Relaxed structures from a DFT study of Ta on W's site next to interstitial H in WSe2 (P63/mmc); 2H polytype, at the measured lattice

They can include metastable forms, forms that only their symmetry keeps from distorting, and reference structures, such as a clean host or a free molecule. Many lattices were held, and may come from another functional. Learned potentials proposed many of the starting structures, and made any amorphous part.

A supercell with the defect (1 H, 48 Se, 1 Ta and 23 W atoms), relaxed in r2SCAN:
73
Lattice="-9.846 5.6846 0 -9.846 -5.6846 0 3.282 0 12.96" pbc="T T T"
Se -8.196 -4.739 1.574
Se -13.119 -1.897 1.574
Se -9.836 -1.897 1.573
Se -6.555 -1.898 1.573
Se -3.273 -1.898 1.573
Se -14.76 0.944 1.574
Se -11.479 0.944 1.573
Se -8.194 0.945 1.574
Se -4.912 0.946 1.573
Se -1.631 0.945 1.573
Se -9.835 3.788 1.571
Se -6.555 3.785 1.574
W -9.835 -3.791 3.239
W -6.553 -3.791 3.239
W -14.758 -0.95 3.241
W -11.476 -0.95 3.24
W -8.193 -0.949 3.239
W -4.912 -0.949 3.239
W -1.629 -0.949 3.238
W -13.117 1.892 3.24
W -9.835 1.893 3.238
W -6.552 1.893 3.241
W -3.269 1.893 3.239
W -8.193 4.735 3.239
Se -8.195 -4.739 4.905
Se -13.118 -1.899 4.906
Se -9.835 -1.896 4.905
Se -6.553 -1.897 4.906
Se -3.271 -1.897 4.904
Se -14.76 0.946 4.906
Se -11.477 0.945 4.905
Se -8.196 0.945 4.905
Se -4.911 0.945 4.905
Se -1.63 0.944 4.906
Se -9.836 3.787 4.904
Se -6.554 3.787 4.908
Se -8.219 -0.951 8.048
Se -14.753 -0.929 8.027
Se -9.89 1.878 8.035
Se -6.556 1.855 8.024
Se -8.242 4.777 8.024
Se -9.862 -3.78 8.053
Se -6.576 -3.783 8.053
Se -11.501 -0.952 8.05
Se -4.931 -0.954 8.052
Se -1.659 -0.946 8.052
Se -13.146 1.897 8.05
Se -3.289 1.894 8.054
W -8.222 -4.715 9.721
W -13.133 -1.899 9.72
W -9.862 -1.888 9.721
W -6.579 -1.891 9.72
W -3.294 -1.9 9.72
W -11.518 0.938 9.719
W -8.22 0.927 9.72
W -4.92 0.934 9.72
W -1.652 0.947 9.721
W -14.784 0.959 9.72
H -8.261 2.814 9.72
W -9.877 3.799 9.72
Ta -6.553 3.804 9.72
Se -9.861 -3.779 11.389
Se -6.576 -3.781 11.388
Se -11.501 -0.951 11.39
Se -8.219 -0.951 11.393
Se -4.929 -0.954 11.389
Se -14.753 -0.929 11.413
Se -1.659 -0.946 11.389
Se -13.144 1.896 11.389
Se -9.89 1.877 11.403
Se -6.556 1.855 11.417
Se -3.288 1.894 11.387
Se -8.242 4.776 11.417

A supercell with the defect (1 H, 48 Se, 1 Ta and 23 W atoms), relaxed in HSE06:
73
Lattice="-9.846 5.6846 0 -9.846 -5.6846 0 3.282 0 12.96" pbc="T T T"
Se -8.194 -4.739 1.586
Se -13.118 -1.897 1.587
Se -9.835 -1.897 1.586
Se -6.553 -1.897 1.587
Se -3.272 -1.898 1.586
Se -14.758 0.944 1.587
Se -11.478 0.944 1.586
Se -8.193 0.945 1.587
Se -4.912 0.946 1.586
Se -1.63 0.945 1.587
Se -9.834 3.788 1.584
Se -6.553 3.786 1.588
W -9.834 -3.791 3.24
W -6.552 -3.791 3.24
W -14.757 -0.949 3.241
W -11.475 -0.949 3.24
W -8.192 -0.949 3.24
W -4.911 -0.948 3.24
W -1.628 -0.949 3.238
W -13.116 1.893 3.24
W -9.834 1.893 3.238
W -6.551 1.893 3.241
W -3.269 1.893 3.24
W -8.192 4.736 3.24
Se -8.193 -4.738 4.893
Se -13.116 -1.898 4.893
Se -9.834 -1.896 4.893
Se -6.552 -1.897 4.894
Se -3.27 -1.896 4.892
Se -14.758 0.947 4.894
Se -11.475 0.945 4.893
Se -8.195 0.946 4.893
Se -4.91 0.946 4.894
Se -1.629 0.944 4.894
Se -9.835 3.788 4.892
Se -6.553 3.787 4.896
Se -14.751 -0.927 8.038
Se -9.891 1.877 8.049
Se -6.558 1.853 8.038
Se -8.246 4.776 8.037
Se -9.863 -3.78 8.063
Se -6.577 -3.783 8.066
Se -11.502 -0.952 8.062
Se -8.22 -0.952 8.059
Se -4.932 -0.954 8.064
Se -1.661 -0.947 8.063
Se -13.147 1.897 8.063
Se -3.29 1.894 8.066
W -8.223 -4.714 9.72
W -13.132 -1.899 9.72
W -9.862 -1.888 9.719
W -6.58 -1.891 9.72
W -3.294 -1.899 9.72
W -11.519 0.937 9.719
W -8.223 0.924 9.72
W -4.919 0.933 9.72
W -1.653 0.946 9.719
W -14.784 0.96 9.72
H -8.263 2.813 9.719
W -9.881 3.797 9.72
Ta -6.552 3.805 9.72
Se -9.863 -3.779 11.375
Se -6.577 -3.782 11.375
Se -11.502 -0.952 11.377
Se -8.22 -0.952 11.381
Se -4.93 -0.954 11.376
Se -14.751 -0.928 11.402
Se -1.661 -0.946 11.378
Se -13.145 1.897 11.377
Se -9.891 1.876 11.389
Se -6.558 1.852 11.403
Se -3.289 1.894 11.373
Se -8.246 4.776 11.403

A supercell with the defect (1 H, 48 Se, 1 Ta and 23 W atoms), relaxed in PBEsol:
73
Lattice="-9.846 5.6846 0 -9.846 -5.6846 0 3.282 0 12.96" pbc="T T T"
Se -8.195 -4.741 1.57
Se -13.118 -1.898 1.572
Se -9.835 -1.898 1.57
Se -6.554 -1.899 1.57
Se -3.272 -1.899 1.57
Se -14.758 0.943 1.57
Se -11.478 0.943 1.569
Se -8.193 0.944 1.571
Se -4.912 0.944 1.57
Se -1.631 0.944 1.569
Se -9.834 3.786 1.569
Se -6.553 3.785 1.571
W -9.834 -3.793 3.24
W -6.551 -3.792 3.24
W -14.757 -0.95 3.242
W -11.474 -0.95 3.24
W -8.192 -0.95 3.24
W -4.911 -0.95 3.24
W -1.628 -0.95 3.239
W -13.116 1.892 3.241
W -9.834 1.892 3.239
W -6.551 1.892 3.242
W -3.269 1.892 3.24
W -8.192 4.734 3.24
Se -8.194 -4.74 4.91
Se -13.117 -1.899 4.911
Se -9.834 -1.898 4.909
Se -6.552 -1.899 4.91
Se -3.271 -1.898 4.909
Se -14.758 0.945 4.91
Se -11.476 0.944 4.91
Se -8.195 0.944 4.91
Se -4.91 0.944 4.91
Se -1.629 0.943 4.91
Se -9.835 3.786 4.909
Se -6.553 3.786 4.912
Se -9.864 -3.779 8.048
Se -11.501 -0.95 8.045
Se -8.22 -0.953 8.042
Se -4.932 -0.954 8.047
Se -14.751 -0.925 8.021
Se -1.663 -0.943 8.046
Se -13.146 1.898 8.046
Se -9.889 1.88 8.034
Se -6.558 1.855 8.021
Se -3.292 1.896 8.05
Se -8.244 4.778 8.02
Se -6.577 -3.783 8.05
W -8.226 -4.715 9.72
W -13.133 -1.896 9.719
W -9.864 -1.887 9.72
W -6.58 -1.891 9.72
W -3.296 -1.9 9.72
W -11.519 0.939 9.719
W -8.219 0.924 9.719
W -4.923 0.933 9.72
W -1.654 0.949 9.72
W -14.783 0.96 9.72
H -8.259 2.817 9.719
W -9.88 3.803 9.718
Ta -6.552 3.806 9.719
Se -9.863 -3.778 11.393
Se -6.577 -3.783 11.391
Se -8.219 -0.952 11.397
Se -4.93 -0.954 11.393
Se -14.751 -0.926 11.417
Se -11.501 -0.949 11.394
Se -1.662 -0.944 11.393
Se -13.144 1.897 11.393
Se -9.888 1.88 11.403
Se -6.557 1.855 11.418
Se -3.291 1.896 11.39
Se -8.244 4.777 11.419

A supercell with the defect (1 H, 48 Se, 1 Ta and 23 W atoms), relaxed in RPBE:
73
Lattice="-9.846 5.6846 0 -9.846 -5.6846 0 3.282 0 12.96" pbc="T T T"
Se -8.202 -4.735 1.55
Se -9.842 -1.895 1.548
Se -3.279 -1.894 1.549
Se -14.765 0.946 1.549
Se -8.2 0.949 1.55
Se -4.918 0.947 1.548
Se -9.841 3.79 1.547
Se -13.125 -1.893 1.55
Se -6.561 -1.895 1.551
Se -11.484 0.947 1.55
Se -1.637 0.948 1.55
Se -6.56 3.788 1.552
W -9.839 -3.788 3.24
W -6.558 -3.789 3.239
W -14.763 -0.946 3.241
W -11.481 -0.947 3.24
W -8.199 -0.946 3.239
W -4.917 -0.946 3.24
W -1.634 -0.947 3.238
W -13.123 1.896 3.239
W -9.84 1.896 3.239
W -6.557 1.895 3.241
W -3.275 1.896 3.239
W -8.199 4.738 3.239
Se -8.2 -4.736 4.929
Se -13.123 -1.895 4.93
Se -9.841 -1.893 4.93
Se -6.559 -1.894 4.929
Se -3.277 -1.894 4.929
Se -14.765 0.949 4.93
Se -11.483 0.948 4.928
Se -8.201 0.948 4.93
Se -4.916 0.948 4.93
Se -1.636 0.947 4.929
Se -9.841 3.79 4.929
Se -6.56 3.789 4.93
Se -9.858 -3.783 8.029
Se -6.571 -3.788 8.03
Se -11.495 -0.954 8.026
Se -8.215 -0.957 8.022
Se -4.927 -0.958 8.028
Se -14.745 -0.929 8.001
Se -1.656 -0.948 8.026
Se -13.138 1.894 8.026
Se -9.882 1.876 8.015
Se -6.553 1.853 8.001
Se -3.285 1.892 8.029
Se -8.236 4.772 8
W -8.218 -4.72 9.721
W -13.128 -1.9 9.72
W -9.858 -1.891 9.72
W -6.575 -1.895 9.72
W -3.289 -1.903 9.72
W -11.512 0.935 9.72
W -8.214 0.918 9.72
W -4.917 0.931 9.719
W -1.648 0.944 9.72
W -14.777 0.955 9.721
H -8.252 2.813 9.72
W -9.875 3.8 9.719
Ta -6.543 3.804 9.72
Se -9.857 -3.783 11.412
Se -6.57 -3.787 11.411
Se -11.495 -0.953 11.415
Se -8.214 -0.957 11.418
Se -4.925 -0.957 11.411
Se -14.744 -0.93 11.44
Se -1.655 -0.947 11.414
Se -13.138 1.893 11.415
Se -9.881 1.877 11.426
Se -6.552 1.854 11.439
Se -3.284 1.891 11.41
Se -8.235 4.771 11.44
